Mn₅Fe₃ (R32, #155) by SevenNet-l3i5 (machine-learned potential) -> highest Γ-point phonon frequency of the simulation cell 259.5 cm⁻¹
InGa₃Sb₂As₂ (Pm, #6) by r2SCAN -> highest Γ-point phonon frequency of the simulation cell 243.2 cm⁻¹, energy of mixing ΔE_mix (reference states: InGa₃Sb₄ and InGa₃As₄, both in space group Pm) 29.28 meV/atom
Lu₂Pt₂Ga (C2/m, #12) by MACE-MPA-0 (machine-learned potential) -> highest Γ-point phonon frequency of the simulation cell 222.7 cm⁻¹
ordered Ba₀.₅Ca₀.₅I₂ (Cmmm, #65) by r2SCAN -> highest Γ-point phonon frequency of the simulation cell 174.8 cm⁻¹
Ti2NbCo6Ga3 (Immm) by MACE-MPA-0 (machine-learned potential) -> highest Γ-point phonon frequency of the simulation cell 261.9 cm⁻¹, energy of mixing ΔE_mix (reference states: TiCo₂Ga and NbCo₂Ga, both in space group Fm-3m) -1.183 meV/atom
RhAsSe (Pmn2₁, #31) by MACE-MPA-0+D3(BJ) (machine-learned potential) -> highest Γ-point phonon frequency of the simulation cell 263.9 cm⁻¹
BaMgGe (F-43m, #216) by r2SCAN -> highest Γ-point phonon frequency of the simulation cell 198.3 cm⁻¹, energy of mixing ΔE_mix (reference states: Mg₂Ge and Ba₂Ge, both in space group Fm-3m) 59.97 meV/atom
HgPb₂I₃Cl (Cm, #8) by HSE06 (remark: doubtful: it relaxed to a cell whose proportions differ from the given one's by over 8%) -> highest Γ-point phonon frequency of the simulation cell 146.1 cm⁻¹, energy of mixing ΔE_mix (reference states: HgPb₂Cl₄ and HgPb₂I₄, both in space group C2/m) 5.003 meV/atom
Y2S3 (C2/c) by PBEsol -> highest Γ-point phonon frequency of the simulation cell 318.2 cm⁻¹
Be2ZnCdSe4 (Pm) by r2SCAN+D3(BJ)-ATM -> highest Γ-point phonon frequency of the simulation cell 532.6 cm⁻¹, energy of mixing ΔE_mix (reference states: BeZnSe₂ and BeCdSe₂, both in space group Pmn21) 7.227 meV/atom
Cu₄SeO (P-43m, #215) by PBEsol -> highest Γ-point phonon frequency of the simulation cell 604.3 cm⁻¹
Cs2PbClI5 (I4mm) by HSE06 -> highest Γ-point phonon frequency of the simulation cell 227.8 cm⁻¹
MnZnO₂ (P-4m2, #115) by rigid-ion Morse (force field) -> highest Γ-point phonon frequency of the simulation cell 586.8 cm⁻¹, energy of mixing ΔE_mix (reference states: ZnO and MnO, both in space group F-43m) 6.509 meV/atom
Y₂Ag₂Se₃S (Cm, #8) by HSE06 -> highest Γ-point phonon frequency of the simulation cell 270.1 cm⁻¹, energy of mixing ΔE_mix (reference states: YAgS₂ and YAgSe₂, both in space group C2/m) 3.801 meV/atom
SrCaCoAl (Cm, #8) by SevenNet-0 (machine-learned potential) -> highest Γ-point phonon frequency of the simulation cell 296.4 cm⁻¹
HfTa2Nb2 (P-1) by PET-OMAD-S (machine-learned potential) -> highest Γ-point phonon frequency of the simulation cell 176.2 cm⁻¹
KSePS (Cc), on the lattice of KSeAsS by PBEsol -> highest Γ-point phonon frequency of the simulation cell 539.3 cm⁻¹
ZrS₂ (P2₁/c, #14) by PBEsol -> highest Γ-point phonon frequency of the simulation cell 395.5 cm⁻¹
TiAsPS6 (R3) by optB88-vdW -> highest Γ-point phonon frequency of the simulation cell 511.7 cm⁻¹
Hf₆AuSn (Pm-3, #200) by PBEsol -> highest Γ-point phonon frequency of the simulation cell 217.9 cm⁻¹, νH 0.264, polycrystalline P-wave velocity 3.976 km/s, isotropic aggregate VS 2.250 km/s, Debye temperature from elastic constants 273.4 K
CuAuSb₄ (Fdd2, #43) by SevenNet-0 (machine-learned potential) (remark: doubtful: it relaxed to a cell whose proportions differ from the given one's by over 8%) -> highest Γ-point phonon frequency of the simulation cell 167.5 cm⁻¹
Pt₂AgB (Cmmm, #65) by PET-MAD-S 1.6 (machine-learned potential) -> highest Γ-point phonon frequency of the simulation cell 700.6 cm⁻¹
ScAgSn (Amm2, #38) by PET-OMat-S (machine-learned potential) -> highest Γ-point phonon frequency of the simulation cell 213.3 cm⁻¹
ScRhZn₂Cd₂ (Imm2, #44) by PET-OMAD-S (machine-learned potential) -> highest Γ-point phonon frequency of the simulation cell 319.1 cm⁻¹